First-principles data

r2SCAN gives an O atom (bonded to 1 In, 1 Ga and 1 Zn; 2.90 Å from the defect) at interstitial H (charge -1; as H on metal; nearest metals Zn at 1.6 Å, Zn at 1.7 Å, In at 3.3 Å, Zn at 3.4 Å and Zn at 3.4 Å) in a-InGaZnO₄ at a low density of 5.24 g/cm³ (remark: not checked against measurements; a learned potential made the glass; usually not the lowest form at this charge; without the cell's charged background, about 0.2 eV higher per unit of positive charge; with the core hole its sign may differ) an initial-state O 1s binding-energy shift (relative to its element's mean in the defect-free film) of 0.19 eV and an initial-state O 1s binding-energy shift (relative to the same atom without the defect) of -0.20 eV.